Simulation summary

At the DFT (PBEsol) level, the (010) face of Al1 As2 Ga1 in Pmc2$_{1}$, orthorhombic (13.8 Å thick film) shows a CBM depth below vacuum of 3.91 eV.
At the PBE0@PBE level, the (111) face of Na2 Te1 in Fm$\bar{3}$m, cubic (8.2 Å thick film) shows a CBM depth below vacuum of 1.33 eV.
According to LAK, the (010) face of Al2 Ga1 In1 P4 in Cm, monoclinic (7.9 Å thick film) has a CBM depth below vacuum of 4.02 eV.
At the DFT (PBEsol) level, the (110) surface of Cs2Pt3S2Se2 in Fmm2 (5.6 Å film) shows a CBM depth below vacuum of 3.15 eV.